Calculated properties

## hydrogen-terminated Si(001)-2×1 surface with an in-plane strain of +1.5%, neutral Sb atom on Si's site, 2.44 nm² surface cell
r2SCAN+rVV10 results
mean length of the Sb atom's bonds to the host (in the top atomic layer): 2.60 Å
mean length of the Sb atom's bonds to the host (in the second atomic layer): 2.60 Å
mean length of the Sb atom's bonds to the host (in the top atomic layer, without that site's H): 2.64 Å